Calculated properties

## HfSn$_3$S$_2$Se$_6$ [P2/m], Te substituting for S (Te$_{S}$), 1 in 4
MACE-MPA-0+D3(BJ) (machine-learned potential) results
substitutional energy: 0.7 eV

## NaLiTe [Pnma], (010) surface, 9.1 Å film
PBEsol results
surface energy: 0.4 J m⁻²